| Formula | Theory | Remark | Result |
|---|---|---|---|
| Sn$_{23.8}$Zn$_{4.9}$Hf$_{4.2}$Ge$_{2.1}$O$_{65}$ glass | r2SCAN+rVV10 | a learned potential made the glass | density 6.724 g/cm³; Young's modulus 125 GPa; mean coordination of the cations 5.73; mean bond length 2.053 Å; formation energy -1.97 eV/atom |
| Ga$_{15.1}$Sn$_{15.1}$Zn$_{8.5}$O$_{61.3}$ glass | r2SCAN+rVV10 | a learned potential made the glass | density 6.032 g/cm³; Young's modulus 125 GPa; mean coordination of the cations 5.18; mean bond length 2.002 Å; formation energy -1.83 eV/atom |
| Zn$_{15.2}$Sn$_{10.9}$Hf$_{9.7}$In$_{3.1}$O$_{61.1}$ glass | r2SCAN+rVV10 | a learned potential made the glass | density 7.122 g/cm³; Young's modulus 116 GPa; mean coordination of the cations 5.37; mean bond length 2.065 Å; formation energy -2.26 eV/atom |
| Zr$_{19.5}$La$_{16.6}$O$_{63.9}$ glass | r2SCAN+rVV10 | a learned potential made the glass | density 5.823 g/cm³; Young's modulus 100 GPa; mean coordination of the cations 6.55; mean bond length 2.301 Å; formation energy -3.72 eV/atom |
| Ge$_{17.5}$Ti$_{7.3}$Nb$_2$Te$_{6.3}$O$_{67}$ glass | r2SCAN+rVV10 | a learned potential made the glass | density 4.222 g/cm³; Young's modulus 55.6 GPa; mean coordination of the cations 4.41; mean bond length 1.831 Å; formation energy -2.01 eV/atom |
| amorphous As30Sb27Se43 | r2SCAN+rVV10 | a learned potential made the glass | density 5.069 g/cm³; Young's modulus 19.3 GPa; mean coordination 2.64; mean bond length 2.584 Å; formation energy -0.0587 eV/atom |
| Al$_{18.9}$Hf$_{11}$Sc$_{7.9}$O$_{62.2}$ glass | r2SCAN+rVV10 | a learned potential made the glass | density 5.487 g/cm³; Young's modulus 148 GPa; mean coordination of the cations 5.39; mean bond length 1.979 Å; formation energy -3.50 eV/atom |
| Si$_{23.9}$B$_{8.5}$Al$_{2.8}$O$_{64.8}$ glass | r2SCAN+rVV10 | a learned potential made the glass | density 2.193 g/cm³; Young's modulus 57.6 GPa; mean coordination of the cations 3.75; mean bond length 1.581 Å; formation energy -2.88 eV/atom |
| silver-silicon-selenium glass (9 at.% Ag, 25 at.% Si and 66 at.% Se) | r2SCAN+rVV10 | a learned potential made the glass | density 4.159 g/cm³; Young's modulus 22.0 GPa; mean coordination 2.90; mean bond length 2.400 Å; formation energy -0.281 eV/atom |
| Si$_{18.4}$Y$_{8.7}$Ti$_{7.7}$O$_{65.2}$ glass | r2SCAN+rVV10 | a learned potential made the glass | density 3.422 g/cm³; Young's modulus 85.0 GPa; mean coordination of the cations 4.94; mean bond length 1.927 Å; formation energy -3.24 eV/atom |
| Hf$_{12.4}$Lu$_{12}$Zr$_{11}$O$_{64.7}$ glass | r2SCAN+rVV10 | a learned potential made the glass | density 8.158 g/cm³; Young's modulus 149 GPa; mean coordination of the cations 6.37; mean bond length 2.163 Å; formation energy -3.73 eV/atom |
| In$_{27.7}$Si$_{4.6}$Sn$_{3.8}$Hf$_{1.9}$O$_{62}$ glass | r2SCAN+rVV10 | a learned potential made the glass | density 6.518 g/cm³; Young's modulus 115 GPa; mean coordination of the cations 5.51; mean bond length 2.103 Å; formation energy -2.05 eV/atom |
| Hf$_{16.3}$Zr$_{12.4}$Ta$_{3.9}$O$_{67.3}$ glass | r2SCAN+rVV10 | a learned potential made the glass | density 7.861 g/cm³; Young's modulus 149 GPa; mean coordination of the cations 6.49; mean bond length 2.104 Å; formation energy -3.61 eV/atom |
| amorphous Sn75Si25 oxide | r2SCAN+rVV10 | a learned potential made the glass | density 5.452 g/cm³; Young's modulus 97.9 GPa; mean coordination of the cations 5.32; mean bond length 1.984 Å; formation energy -1.98 eV/atom |
| Ta$_{17.2}$Zr$_{6.9}$Al$_{4.7}$Si$_{2.5}$O$_{68.8}$ glass | r2SCAN+rVV10 | a learned potential made the glass | density 6.313 g/cm³; Young's modulus 97.2 GPa; mean coordination of the cations 5.48; mean bond length 1.968 Å; formation energy -3.17 eV/atom |
| Si$_{18.2}$Al$_{12}$Y$_{6.2}$O$_{63.6}$ glass | r2SCAN+rVV10 | a learned potential made the glass | density 3.027 g/cm³; Young's modulus 89.7 GPa; mean coordination of the cations 4.54; mean bond length 1.850 Å; formation energy -3.18 eV/atom |
| Si$_{29.2}$Ca$_{7.3}$O$_{59}$N$_{4.4}$ glass | r2SCAN+rVV10 | a learned potential made the glass | density 2.551 g/cm³; Young's modulus 75.6 GPa; mean coordination of the cations 4.42; mean bond length 1.857 Å; formation energy -2.88 eV/atom |
| germanium-arsenic-selenium glass (9 at.% Ge, 30 at.% As and 61 at.% Se) | r2SCAN+rVV10 | a learned potential made the glass | density 4.335 g/cm³; Young's modulus 14.8 GPa; mean coordination 2.49; mean bond length 2.416 Å; formation energy -0.0831 eV/atom |
| Al$_{26.4}$Lu$_8$La$_{5.6}$O$_{60}$ glass | r2SCAN+rVV10 | a learned potential made the glass | density 5.017 g/cm³; Young's modulus 110 GPa; mean coordination of the cations 5.04; mean bond length 2.045 Å; formation energy -3.42 eV/atom |
| amorphous Zr59Si32Al9 oxide | r2SCAN+rVV10 | a learned potential made the glass | density 4.238 g/cm³; Young's modulus 110 GPa; mean coordination of the cations 5.42; mean bond length 1.986 Å; formation energy -3.37 eV/atom |
| amorphous Ge30Si16Se54 | r2SCAN+rVV10 | a learned potential made the glass | density 4.187 g/cm³; Young's modulus 26.2 GPa; mean coordination 2.90; mean bond length 2.421 Å; formation energy -0.220 eV/atom |
| non-crystalline SiOxNy (O:N = 80:20) | r2SCAN+rVV10 | a learned potential made the glass | density 2.509 g/cm³; Young's modulus 105 GPa; mean coordination of the cations 3.99; mean bond length 1.652 Å; formation energy -2.49 eV/atom |
| germanium-silicon-antimony-tellurium-selenium glass (40 at.% Ge, 6 at.% Si, 14 at.% Sb, 30.8 at.% Te and 9.2 at.% Se) | a learned potential | - | density 5.152 g/cm³; number density 32.89 atoms/nm³; mean coordination 3.195 |
| germanium-tellurium-selenium glass (40 at.% Ge, 39 at.% Te and 21 at.% Se) | r2SCAN+rVV10 | a learned potential made the glass | density 5.096 g/cm³; Young's modulus 22.3 GPa; mean coordination 2.82; mean bond length 2.584 Å; formation energy -0.0231 eV/atom |
| tungsten-nitrogen glass (73 at.% W and 27 at.% N) | r2SCAN | a learned potential made the glass | density 16.56 g/cm³; mean coordination 10.3; mean bond length 2.703 Å; formation energy 0.139 eV/atom |
| Zn$_{29.4}$Ga$_{16.5}$O$_{54.1}$ glass | r2SCAN+rVV10 | a learned potential made the glass | density 5.430 g/cm³; Young's modulus 98.4 GPa; mean coordination of the cations 4.30; mean bond length 1.949 Å; formation energy -1.73 eV/atom |
| amorphous Si43La35Ta22 oxynitride with 34% N | a learned potential | - | density 5.522 g/cm³; number density 70.13 atoms/nm³; mean coordination of the cations 5.478 |
| amorphous Zr73Sr27 oxynitride with 27% N | r2SCAN+rVV10 | a learned potential made the glass | density 5.159 g/cm³; Young's modulus 111 GPa; mean coordination of the cations 6.03; mean bond length 2.274 Å; formation energy -3.00 eV/atom |
| amorphous Fe38Ni38P24 | r2SCAN | a learned potential made the glass | density 7.411 g/cm³; mean coordination 11.8; mean bond length 2.507 Å; formation energy -0.230 eV/atom |
| non-crystalline cobalt-zirconium (85 at.% Co and 15 at.% Zr) | r2SCAN | a learned potential made the glass | density 8.448 g/cm³; mean coordination 12.5; mean bond length 2.607 Å; formation energy -0.0131 eV/atom |
| germanium-selenium glass (33 at.% Ge and 67 at.% Se) | a learned potential | - | density 3.958 g/cm³; number density 31.01 atoms/nm³; mean coordination 2.667 |
| non-crystalline cobalt-iron-niobium-phosphorus (48 at.% Co, 30 at.% Fe, 11 at.% Nb and 11 at.% P) | r2SCAN | a learned potential made the glass | density 8.103 g/cm³; mean coordination 12.4; mean bond length 2.581 Å; formation energy -0.0604 eV/atom |